Calculated properties

At the harmonic transition-state theory on rev-vdW-DF2 level, the reaction Si2Cl6* → SiCl2SiCl3* + Cl* on Si-terminated TaSi2(10-12) precovered with 11.8 Si per nm² (1.53 nm² cell) (remark: this method missed its lab check on clean surfaces' barriers; may be too fast, as any rise to the separated fragments isn't counted) shows a base-10 logarithm of the forward reaction rate constant in s⁻¹ at 200 °C of 5.5, a base-10 logarithm of the forward reaction rate constant in s⁻¹ at 300 °C of 6.7, a base-10 logarithm of the forward reaction rate constant in s⁻¹ at 400 °C of 7.5 and a log10 of the reactive sticking probability at 300 °C of -4.8.
According to harmonic transition-state theory on r2SCAN+rVV10//rev-vdW-DF2, the reaction Al(CH3)2Cl* → Al(CH3)Cl* + CH3* on Al-terminated θ-CuAl2(001) precovered with 1.1 iPr-amd per nm² (1.83 nm² cell, iPr-amd: N,N'-diisopropylacetamidinate) (remark: the same calculation in rev-vdW-DF2 missed its lab check on clean surfaces' barriers; may be too fast, as any rise to the separated fragments isn't counted) has a base-10 logarithm of the forward reaction rate constant in s⁻¹ at 200 °C of 6.7, a base-10 logarithm of the forward reaction rate constant in s⁻¹ at 300 °C of 7.5, a base-10 logarithm of the forward reaction rate constant in s⁻¹ at 400 °C of 8.0 and a log10 of the probability of reaction per impinging gas molecule at 300 °C, provided the layer does not block it of 0.0.
According to harmonic transition-state theory on rev-vdW-DF2, the reaction PH* → H* + P* on Cu(111) (remark: this method missed its lab check on barriers) has a base-10 logarithm of the forward reaction rate constant in s⁻¹ at 200 °C of 9.2, a base-10 logarithm of the forward reaction rate constant in s⁻¹ at 300 °C of 9.9, a base-10 logarithm of the forward reaction rate constant in s⁻¹ at 400 °C of 10.4 and a lg(k_rev/s⁻¹) at 300 °C, site-normalised, unit coverages of 9.3.
At the harmonic transition-state theory on r2SCAN+rVV10//rev-vdW-DF2 level, the reaction Ru(CH2CHCHCH2)(PhEt)* + O* → Ru(PhEt)* + CH2CHCHCH2O* on Ru(10-15) precovered with 5.9 O per nm² (1.69 nm² cell, PhEt: ethylbenzene) (remark: the same calculation in rev-vdW-DF2 missed its lab check on clean surfaces' barriers; the layer rearranges into a higher form than its reference, and a lower one may exist; the search may have missed a lower arrangement of the layer; only an estimate, as no saddle converged; may be too fast, as any rise to the separated fragments isn't counted) shows a log10 of the forward rate coefficient in s⁻¹ per surface site at 200 °C, for unit coverages of the reactants of 6.7, a log10 of the forward rate coefficient in s⁻¹ per surface site at 300 °C, for unit coverages of the reactants of 7.8 and a log10 of the forward rate coefficient in s⁻¹ per surface site at 400 °C, for unit coverages of the reactants of 8.6.
According to harmonic transition-state theory on r2SCAN+rVV10//rev-vdW-DF2, Al(N(CH3)2)I* ⟶ Al(N(CH3)2)* + I* over the Al termination of D023-type ZrAl3(110) (remark: the same calculation in rev-vdW-DF2 missed its lab check on barriers) has a base-10 logarithm of the forward reaction rate constant in s⁻¹ at 200 °C of 7.4, a base-10 logarithm of the forward reaction rate constant in s⁻¹ at 300 °C of 8.3, a base-10 logarithm of the forward reaction rate constant in s⁻¹ at 400 °C of 9.0 and a lg(k_rev/s⁻¹) at 300 °C, site-normalised, unit coverages of 11.0.
At the harmonic transition-state theory on RPBE//rev-vdW-DF2 level, the reaction CH3CH2I* → CH3CHI* + H* on Rh(111) precovered with 3.0 CH2CHCH2 per nm² (1.01 nm² cell) (remark: the barrier may be too high, as the path starts above the reactants' lowest state; the reactant is unbound in this method, so this means little) shows a base-10 logarithm of the forward reaction rate constant in s⁻¹ at 200 °C of -2.1, a base-10 logarithm of the forward reaction rate constant in s⁻¹ at 300 °C of 0.4 and a base-10 logarithm of the forward reaction rate constant in s⁻¹ at 400 °C of 2.1.
According to harmonic transition-state theory on rev-vdW-DF2, the reaction Ni(dmap)2* → Ni(dmap)* + dmap* on Al/Ni-terminated NiAl(110) precovered with 1.8 dmap per nm² (1.64 nm² cell, dmap: 1-dimethylamino-2-propoxide) (remark: this method missed its lab check on clean surfaces' barriers; the layer rearranges into a higher form than its reference, and a lower one may exist; the search may have missed a lower arrangement of the layer; DFT didn't follow the whole path; may be too fast, as any rise to the separated fragments isn't counted) has a base-10 logarithm of the forward reaction rate constant in s⁻¹ at 200 °C of 2.2, a base-10 logarithm of the forward reaction rate constant in s⁻¹ at 300 °C of 4.0 and a base-10 logarithm of the forward reaction rate constant in s⁻¹ at 400 °C of 5.2.
According to harmonic transition-state theory on rev-vdW-DF2, the reaction Mo(Cp)* + H* → Mo* + CpH* on Si-terminated Mo5Si3(110) (remark: this method missed its lab check on barriers) has a log10 of the forward rate coefficient in s⁻¹ per surface site at 200 °C, for unit coverages of the reactants of -26.8, a log10 of the forward rate coefficient in s⁻¹ per surface site at 300 °C, for unit coverages of the reactants of -19.9, a log10 of the forward rate coefficient in s⁻¹ per surface site at 400 °C, for unit coverages of the reactants of -15.0 and a lg(k_rev/s⁻¹) at 300 °C, site-normalised, unit coverages of 1.5.
At the harmonic transition-state theory on rev-vdW-DF2 level, the reaction SiI2CH3* → SiICH3* + I* on Si/Ti-terminated C54-TiSi2(131) (axes a < b < c) (remark: this method missed its lab check on barriers) shows a base-10 logarithm of the forward reaction rate constant in s⁻¹ at 200 °C of 12.4, a base-10 logarithm of the forward reaction rate constant in s⁻¹ at 300 °C of 12.5, a base-10 logarithm of the forward reaction rate constant in s⁻¹ at 400 °C of 12.5 and a lg(k_rev/s⁻¹) at 300 °C, site-normalised, unit coverages of 10.5.
According to harmonic transition-state theory on rev-vdW-DF2, scission of surface-bound CH2NH into surface-bound CH2 and NH on the Si/Ti termination of Ti5Si3(0001) (remark: this method missed its lab check on barriers; the program warned about an electronic state) has a base-10 logarithm of the forward reaction rate constant in s⁻¹ at 200 °C of 5.8, a base-10 logarithm of the forward reaction rate constant in s⁻¹ at 300 °C of 7.2, a base-10 logarithm of the forward reaction rate constant in s⁻¹ at 400 °C of 8.1, a lg(k_rev/s⁻¹) at 300 °C, site-normalised, unit coverages of -9.5 and a log10 of the reactive sticking probability at 300 °C of 0.0.
At the harmonic transition-state theory on r2SCAN+rVV10//rev-vdW-DF2 level, the bond-breaking step SiH4* → SiH3* + H* on iodine-precovered molybdenum (110), 6.2 I nm⁻² (1.12 nm² cell) (remark: the same calculation in rev-vdW-DF2 missed its lab check on clean surfaces' barriers; the layer rearranges into a higher form than its reference, and a lower one may exist; it may split as it lands; the saddle is mainly another motion than the bond's breaking) shows a base-10 logarithm of the forward reaction rate constant in s⁻¹ at 200 °C of 10.6, a base-10 logarithm of the forward reaction rate constant in s⁻¹ at 300 °C of 11.3 and a base-10 logarithm of the forward reaction rate constant in s⁻¹ at 400 °C of 11.8.
At the harmonic transition-state theory on rev-vdW-DF2 level, NiCl2* → NiCl* + Cl* on Ni/Si-terminated NiSi(111) with 5.2 preadsorbed CH3 per nm² (1.16 nm² cell) (remark: this method missed its lab check on clean surfaces' barriers; the layer rearranges into a higher form than its reference, and a lower one may exist; it may split as it lands; the barrier may be too high, as the path starts above the reactants' lowest state) shows a base-10 logarithm of the forward reaction rate constant in s⁻¹ at 200 °C of 5.5, a base-10 logarithm of the forward reaction rate constant in s⁻¹ at 300 °C of 6.7 and a base-10 logarithm of the forward reaction rate constant in s⁻¹ at 400 °C of 7.6.